Relaxed structures from a DFT study of interstitial H at the P core of the Lomer edge dislocation in GaP (F-43m)

They can include metastable forms and reference structures, such as a clean host or a free molecule. Learned potentials proposed many of the starting structures, and made any amorphous part.

The defect in the dipole's cell (Ga280HP280, charge -1), relaxed in r2SCAN:
561
Lattice="19.1433 -19.3605 -1.9294 19.1434 19.3605 1.9258 0 0 15.4207" pbc="T T T"
Ga 19.165 -17.303 -0.003
P 17.361 -15.87 -0.003
P 21.182 -15.922 -0.002
Ga 19.656 -11.773 -0.002
Ga 23.492 -11.808 -0.002
Ga 15.909 -11.669 -0.001
Ga 12.142 -11.512 -0.003
P 25.491 -10.463 -0.002
P 21.593 -10.39 -0.002
P 10.205 -10.256 -0.001
P 14.074 -10.264 -0.002
P 17.821 -10.336 -0.001
Ga 8.296 -6.415 -0.001
Ga 12.122 -6.415 -0.001
Ga 15.875 -6.31 -0.001
Ga 19.601 -6.217 -0.002
Ga 23.459 -6.206 -0.002
Ga 27.396 -6.134 -0.003
Ga 31.321 -6.139 -0.003
P 10.208 -5.161 -0.001
P 6.46 -5.025 -0.001
P 13.957 -5.025 -0.001
P 17.662 -4.841 -0.002
P 21.477 -4.825 -0.002
P 25.368 -4.778 -0.003
P 33.346 -4.775 -0.003
P 29.365 -4.68 -0.002
H 29.397 -1.51 -0.004
Ga 8.996 -1.191 -0.001
Ga 11.417 -1.192 -0.001
Ga 27.871 -1.032 -0.003
Ga 5.324 -0.792 0
Ga 15.086 -0.791 -0.001
Ga 1.466 -0.715 0
Ga 18.94 -0.705 -0.002
Ga 35.857 -0.664 -0.004
Ga 22.881 -0.585 -0.002
Ga 31.83 -0.598 -0.003
P 18.786 -18.649 1.925
Ga 21.394 -14.555 1.925
Ga 17.581 -14.51 1.924
P 23.404 -13.206 1.925
P 19.541 -13.141 1.925
P 15.838 -12.991 1.929
Ga 10.207 -8.965 1.926
Ga 14.068 -8.97 1.925
Ga 17.827 -8.995 1.926
Ga 21.601 -8.998 1.925
Ga 25.486 -9.029 1.925
P 8.273 -7.705 1.927
P 12.142 -7.705 1.926
P 15.948 -7.627 1.926
P 19.693 -7.59 1.925
P 23.534 -7.616 1.925
P 27.419 -7.575 1.926
Ga 10.209 -3.882 1.927
Ga 6.578 -3.717 1.927
Ga 13.841 -3.716 1.926
Ga 17.473 -3.481 1.925
Ga 21.308 -3.437 1.919
Ga 25.231 -3.368 1.915
Ga 33.482 -3.374 1.928
P 8.452 -2.43 1.927
P 11.965 -2.43 1.927
P 4.919 -2.13 1.927
P 15.5 -2.129 1.925
P 19.291 -2.063 1.922
P 23.161 -2.016 1.907
P 31.554 -1.952 1.945
P 35.56 -2.035 1.923
Ga 7.858 1.83 1.927
Ga 12.552 1.83 1.927
Ga 3.883 2.011 1.927
Ga 16.522 2.014 1.926
Ga 20.377 2.068 1.919
Ga 24.101 2.145 1.859
Ga 34.52 2.113 1.912
Ga 27.665 2.543 1.92
Ga 31.003 2.594 1.93
P 10.203 2.981 1.927
P 5.987 3.326 1.927
P 14.417 3.329 1.927
P 18.359 3.446 1.927
P 22.15 3.535 1.938
P 25.733 3.765 1.929
P 32.949 3.78 1.93
P 29.319 4.103 1.922
Ga 8.267 7.411 1.927
Ga 12.144 7.41 1.927
Ga 16.062 7.552 1.927
Ga 19.894 7.596 1.928
Ga 23.647 7.687 1.924
Ga 27.41 7.851 1.924
P 10.206 8.875 1.927
P 14.065 8.896 1.927
P 17.958 8.975 1.928
P 21.736 9.024 1.926
P 25.478 9.099 1.926
Ga 23.686 13.049 1.925
Ga 19.964 13.137 1.926
Ga 16.104 13.151 1.927
P 18.089 14.531 1.926
P 21.9 14.519 1.926
Ga 29.371 -3.282 1.973
P 27.222 -2.03 2.01
P 21.477 -4.822 3.848
P 25.361 -4.776 3.849
Ga 18.957 -0.712 3.849
Ga 22.853 -0.666 3.842
Ga 26.784 -0.577 3.845
P 20.778 0.716 3.846
P 24.657 0.808 3.819
P 34.045 0.787 3.85
P 30.473 1.292 3.847
Ga 25.655 5.089 3.846
Ga 29.339 5.358 3.845
P 31.275 6.565 3.85
Ga 19.166 -17.304 3.853
P 17.363 -15.869 3.853
P 21.182 -15.923 3.853
Ga 19.656 -11.773 3.853
Ga 23.492 -11.809 3.853
Ga 15.91 -11.668 3.855
Ga 12.142 -11.512 3.851
P 25.49 -10.464 3.853
P 21.593 -10.391 3.852
P 10.206 -10.254 3.855
P 14.074 -10.264 3.853
P 17.822 -10.335 3.854
Ga 8.296 -6.415 3.854
Ga 12.122 -6.414 3.854
Ga 15.875 -6.31 3.854
Ga 19.601 -6.216 3.851
Ga 23.457 -6.209 3.853
Ga 31.336 -6.159 3.868
Ga 27.383 -6.141 3.859
P 10.209 -5.161 3.854
P 6.46 -5.024 3.854
P 13.958 -5.025 3.854
P 17.661 -4.841 3.853
P 33.349 -4.781 3.854
P 29.378 -4.718 3.884
Ga 8.998 -1.19 3.854
Ga 11.42 -1.191 3.854
Ga 5.324 -0.792 3.855
Ga 15.095 -0.791 3.853
Ga 1.466 -0.716 3.855
Ga 35.867 -0.672 3.85
Ga 31.922 -0.582 3.852
P 7.425 0.512 3.854
P 12.99 0.512 3.853
P 3.518 0.664 3.855
P 16.898 0.666 3.851
P 28.231 1.289 3.854
Ga 10.205 4.447 3.855
Ga 6.149 4.71 3.854
Ga 14.261 4.711 3.855
Ga 18.157 4.808 3.855
Ga 21.956 4.87 3.862
Ga 33.044 5.097 3.856
P 8.245 5.964 3.854
P 12.164 5.964 3.855
P 16.148 6.157 3.855
P 20 6.235 3.861
P 23.718 6.368 3.855
P 27.412 6.573 3.854
Ga 10.209 10.32 3.856
Ga 14.074 10.327 3.855
Ga 17.957 10.363 3.855
Ga 21.734 10.363 3.853
Ga 25.489 10.391 3.853
P 16.026 11.745 3.855
P 23.611 11.735 3.853
P 12.147 11.782 3.856
P 19.867 11.769 3.854
Ga 18.273 15.908 3.853
Ga 22.093 15.877 3.853
P 20.274 17.294 3.853
P 18.785 -18.65 5.781
Ga 21.394 -14.556 5.78
Ga 17.581 -14.509 5.781
P 23.403 -13.207 5.78
P 19.542 -13.141 5.781
P 15.835 -12.995 5.781
Ga 10.208 -8.964 5.782
Ga 14.067 -8.97 5.781
Ga 17.828 -8.993 5.781
Ga 21.6 -9 5.78
Ga 25.482 -9.034 5.782
P 8.274 -7.704 5.782
P 12.142 -7.704 5.782
P 15.947 -7.627 5.781
P 19.694 -7.588 5.78
P 23.532 -7.617 5.78
P 27.415 -7.58 5.784
Ga 10.209 -3.882 5.782
Ga 6.578 -3.716 5.782
Ga 13.841 -3.716 5.782
Ga 17.472 -3.482 5.78
Ga 21.295 -3.45 5.778
Ga 25.227 -3.378 5.777
Ga 33.474 -3.379 5.779
Ga 29.349 -3.244 5.778
P 8.452 -2.429 5.782
P 11.965 -2.43 5.782
P 4.918 -2.13 5.782
P 15.5 -2.13 5.781
P 19.29 -2.064 5.779
P 23.152 -2.03 5.777
P 35.554 -2.035 5.779
P 27.153 -1.932 5.778
P 31.547 -1.934 5.78
Ga 7.859 1.829 5.782
Ga 12.56 1.828 5.781
Ga 3.883 2.01 5.782
Ga 16.535 2.01 5.78
Ga 20.398 2.056 5.776
Ga 24.181 2.109 5.764
Ga 34.525 2.117 5.778
Ga 27.698 2.571 5.779
Ga 30.998 2.57 5.777
P 10.206 2.979 5.782
P 5.987 3.326 5.782
P 14.427 3.326 5.781
P 18.378 3.438 5.78
P 22.197 3.495 5.778
P 25.756 3.771 5.779
P 32.942 3.77 5.78
P 29.349 4.118 5.778
Ga 8.267 7.41 5.782
Ga 12.146 7.409 5.783
Ga 16.065 7.55 5.783
Ga 19.896 7.594 5.786
Ga 23.649 7.69 5.781
Ga 27.411 7.853 5.781
P 10.207 8.872 5.782
P 14.067 8.895 5.783
P 17.96 8.975 5.784
P 21.737 9.025 5.782
P 25.48 9.101 5.782
Ga 16.108 13.148 5.783
Ga 19.965 13.138 5.781
Ga 23.687 13.051 5.78
P 18.089 14.531 5.781
P 21.901 14.52 5.781
Ga 19.166 -17.304 7.709
P 17.363 -15.869 7.708
P 21.182 -15.923 7.708
Ga 19.655 -11.773 7.708
Ga 23.49 -11.811 7.708
Ga 15.91 -11.668 7.707
Ga 12.142 -11.512 7.712
P 25.488 -10.468 7.708
P 21.592 -10.391 7.708
P 10.206 -10.254 7.709
P 14.074 -10.264 7.71
P 17.822 -10.334 7.708
Ga 8.296 -6.415 7.71
Ga 12.121 -6.414 7.71
Ga 15.874 -6.31 7.709
Ga 19.599 -6.219 7.709
Ga 23.453 -6.211 7.708
Ga 27.378 -6.137 7.707
Ga 31.323 -6.139 7.707
P 10.208 -5.161 7.71
P 6.46 -5.024 7.71
P 13.957 -5.024 7.709
P 17.661 -4.841 7.708
P 21.474 -4.826 7.708
P 25.358 -4.776 7.707
P 33.344 -4.777 7.707
P 29.351 -4.67 7.708
Ga 8.998 -1.19 7.709
Ga 11.42 -1.191 7.71
Ga 5.323 -0.792 7.71
Ga 15.096 -0.792 7.709
Ga 1.466 -0.716 7.71
Ga 18.956 -0.715 7.709
Ga 22.842 -0.672 7.708
Ga 35.866 -0.673 7.707
Ga 26.781 -0.585 7.708
Ga 31.913 -0.582 7.707
P 7.425 0.512 7.71
P 12.992 0.512 7.709
P 3.518 0.663 7.71
P 16.9 0.665 7.708
P 20.778 0.713 7.708
P 24.662 0.788 7.708
P 34.042 0.784 7.707
P 28.228 1.29 7.708
P 30.469 1.292 7.707
Ga 10.207 4.445 7.709
Ga 6.149 4.709 7.71
Ga 14.266 4.709 7.709
Ga 18.167 4.803 7.708
Ga 21.978 4.847 7.708
Ga 25.658 5.088 7.708
Ga 33.04 5.091 7.707
Ga 29.348 5.362 7.708
P 8.245 5.962 7.709
P 12.167 5.961 7.709
P 16.155 6.151 7.708
P 20.017 6.221 7.708
P 23.722 6.366 7.708
P 27.417 6.57 7.708
P 31.281 6.57 7.707
Ga 10.207 10.315 7.712
Ga 14.079 10.32 7.714
Ga 17.957 10.364 7.71
Ga 21.734 10.365 7.708
Ga 25.49 10.394 7.708
P 16.026 11.744 7.71
P 23.611 11.737 7.708
P 12.15 11.771 7.719
P 19.867 11.77 7.709
Ga 18.269 15.906 7.708
Ga 22.092 15.877 7.708
P 20.272 17.294 7.708
P 18.786 -18.649 9.637
Ga 21.393 -14.556 9.636
Ga 17.58 -14.51 9.638
P 23.403 -13.207 9.636
P 19.541 -13.141 9.636
P 15.838 -12.991 9.634
Ga 10.207 -8.965 9.637
Ga 14.068 -8.97 9.637
Ga 17.827 -8.995 9.637
Ga 21.599 -9 9.635
Ga 25.482 -9.034 9.633
P 8.273 -7.705 9.637
P 12.142 -7.705 9.637
P 15.947 -7.626 9.637
P 19.693 -7.589 9.637
P 23.531 -7.617 9.635
P 27.415 -7.58 9.631
Ga 10.209 -3.882 9.637
Ga 6.577 -3.716 9.637
Ga 13.841 -3.716 9.637
Ga 17.472 -3.482 9.637
Ga 21.295 -3.45 9.639
Ga 25.227 -3.378 9.638
Ga 33.474 -3.379 9.636
Ga 29.349 -3.244 9.637
P 8.452 -2.429 9.637
P 11.965 -2.43 9.637
P 4.918 -2.13 9.638
P 15.5 -2.13 9.637
P 19.29 -2.064 9.638
P 23.152 -2.03 9.64
P 35.554 -2.036 9.635
P 27.153 -1.932 9.637
P 31.547 -1.934 9.635
Ga 7.859 1.829 9.637
Ga 12.56 1.828 9.637
Ga 3.883 2.01 9.638
Ga 16.535 2.01 9.637
Ga 20.398 2.056 9.641
Ga 34.525 2.116 9.636
Ga 27.697 2.571 9.636
Ga 30.998 2.57 9.638
P 10.206 2.979 9.637
P 5.987 3.326 9.637
P 14.427 3.326 9.637
P 18.378 3.439 9.637
P 22.196 3.495 9.639
P 25.756 3.771 9.637
P 32.942 3.77 9.635
P 29.349 4.118 9.637
Ga 8.266 7.407 9.637
Ga 12.146 7.405 9.636
Ga 16.068 7.545 9.635
Ga 19.897 7.593 9.631
Ga 23.65 7.69 9.636
Ga 27.411 7.853 9.635
P 10.206 8.868 9.637
P 14.071 8.886 9.636
P 17.961 8.973 9.634
P 21.737 9.025 9.634
P 25.48 9.101 9.634
Ga 16.105 13.148 9.637
Ga 19.964 13.138 9.636
Ga 23.686 13.051 9.636
P 18.087 14.531 9.636
P 21.899 14.52 9.636
Ga 24.181 2.109 9.653
Ga 31.336 -6.159 11.546
P 29.379 -4.719 11.531
Ga 19.165 -17.303 11.565
P 17.361 -15.87 11.564
P 21.181 -15.923 11.564
Ga 19.656 -11.773 11.564
Ga 23.491 -11.809 11.563
Ga 15.909 -11.669 11.564
Ga 12.142 -11.512 11.566
P 25.49 -10.464 11.563
P 21.593 -10.39 11.563
P 10.205 -10.256 11.564
P 14.074 -10.264 11.565
P 17.821 -10.336 11.564
Ga 8.296 -6.415 11.565
Ga 12.121 -6.415 11.564
Ga 15.875 -6.31 11.564
Ga 19.601 -6.217 11.565
Ga 23.457 -6.209 11.562
Ga 27.383 -6.142 11.557
P 10.208 -5.161 11.565
P 6.46 -5.025 11.565
P 13.957 -5.025 11.564
P 17.661 -4.841 11.564
P 21.477 -4.823 11.568
P 25.361 -4.777 11.566
P 33.349 -4.782 11.561
Ga 8.998 -1.19 11.565
Ga 11.42 -1.191 11.565
Ga 5.324 -0.792 11.565
Ga 15.095 -0.791 11.565
Ga 1.466 -0.716 11.566
Ga 18.957 -0.712 11.568
Ga 22.853 -0.666 11.575
Ga 35.867 -0.672 11.564
Ga 26.784 -0.578 11.571
Ga 31.921 -0.582 11.563
P 7.425 0.513 11.565
P 12.99 0.512 11.565
P 3.518 0.664 11.566
P 16.898 0.666 11.566
P 20.778 0.716 11.571
P 24.657 0.808 11.598
P 34.044 0.786 11.564
P 28.231 1.289 11.561
P 30.473 1.292 11.568
Ga 10.205 4.445 11.564
Ga 6.148 4.71 11.565
Ga 14.261 4.71 11.564
Ga 18.158 4.807 11.564
Ga 21.956 4.87 11.555
Ga 25.656 5.089 11.57
Ga 33.044 5.097 11.559
Ga 29.339 5.358 11.57
P 8.244 5.962 11.565
P 12.164 5.962 11.564
P 16.149 6.154 11.564
P 20.001 6.234 11.557
P 23.718 6.368 11.561
P 27.412 6.573 11.561
P 31.275 6.565 11.565
Ga 10.207 10.314 11.562
Ga 14.079 10.319 11.558
Ga 17.958 10.361 11.562
Ga 21.734 10.362 11.563
Ga 25.49 10.391 11.563
P 16.027 11.742 11.562
P 23.611 11.735 11.563
P 12.15 11.771 11.554
P 19.867 11.769 11.563
Ga 18.269 15.906 11.565
Ga 22.092 15.877 11.564
P 20.272 17.294 11.564
Ga 29.372 -3.283 13.443
P 27.222 -2.031 13.405
P 18.785 -18.65 13.491
Ga 21.394 -14.555 13.491
Ga 17.581 -14.51 13.491
P 23.404 -13.206 13.491
P 19.541 -13.141 13.491
P 15.836 -12.993 13.492
Ga 10.207 -8.965 13.492
Ga 14.068 -8.97 13.492
Ga 17.827 -8.995 13.492
Ga 21.601 -8.998 13.491
Ga 25.486 -9.029 13.49
P 8.272 -7.705 13.492
P 12.142 -7.705 13.492
P 15.948 -7.627 13.492
P 19.694 -7.59 13.492
P 23.534 -7.615 13.491
P 27.419 -7.575 13.489
Ga 10.209 -3.882 13.492
Ga 6.577 -3.717 13.492
Ga 13.841 -3.716 13.492
Ga 17.473 -3.481 13.492
Ga 21.307 -3.437 13.497
Ga 25.231 -3.368 13.499
Ga 33.482 -3.375 13.487
P 8.452 -2.43 13.492
P 11.965 -2.43 13.492
P 4.918 -2.13 13.493
P 15.499 -2.129 13.492
P 19.29 -2.063 13.495
P 23.161 -2.015 13.51
P 31.554 -1.952 13.471
P 35.56 -2.035 13.491
Ga 7.857 1.829 13.493
Ga 12.552 1.829 13.492
Ga 3.883 2.01 13.493
Ga 16.522 2.014 13.492
Ga 20.378 2.068 13.498
Ga 34.52 2.113 13.502
Ga 27.665 2.542 13.495
Ga 31.003 2.594 13.485
P 10.203 2.98 13.492
P 5.987 3.326 13.493
P 14.417 3.329 13.492
P 18.36 3.445 13.491
P 22.15 3.535 13.479
P 25.733 3.765 13.487
P 32.949 3.78 13.484
P 29.319 4.103 13.493
Ga 8.266 7.41 13.492
Ga 12.144 7.409 13.491
Ga 16.063 7.551 13.491
Ga 19.894 7.595 13.489
Ga 23.647 7.687 13.492
Ga 27.41 7.851 13.491
P 10.206 8.873 13.492
P 14.065 8.895 13.491
P 17.958 8.975 13.49
P 21.736 9.024 13.49
P 25.478 9.099 13.49
Ga 23.686 13.049 13.491
Ga 16.109 13.147 13.49
Ga 19.965 13.137 13.491
P 18.089 14.531 13.492
P 21.901 14.519 13.491
Ga 24.101 2.145 13.558
P 7.425 0.513 15.42
P 12.984 0.514 15.42
P 3.518 0.664 15.421
P 16.883 0.668 15.419
P 20.75 0.721 15.419
P 34.024 0.776 15.417
P 24.654 0.871 15.419
P 28.241 1.272 15.418
P 30.489 1.346 15.418
Ga 10.204 4.447 15.42
Ga 6.149 4.711 15.42
Ga 14.258 4.712 15.42
Ga 18.153 4.81 15.419
Ga 21.951 4.871 15.419
Ga 25.657 5.082 15.418
Ga 33.041 5.094 15.418
Ga 29.339 5.356 15.418
P 8.244 5.964 15.42
P 12.162 5.965 15.42
P 16.144 6.158 15.42
P 19.997 6.237 15.419
P 23.718 6.364 15.418
P 27.412 6.571 15.418
P 31.274 6.564 15.418
Ga 10.209 10.319 15.418
Ga 14.074 10.327 15.419
Ga 17.956 10.362 15.42
Ga 21.733 10.362 15.418
Ga 25.489 10.391 15.418
P 16.025 11.745 15.42
P 23.61 11.735 15.418
P 12.146 11.782 15.418
P 19.867 11.769 15.419
Ga 18.273 15.907 15.42
Ga 22.093 15.876 15.419
P 20.274 17.294 15.419
